DFT results

FeN, (110) film, about 9 Å thick, with Al for the outermost Fe; GGA-PBE; electron work function: 4.50 eV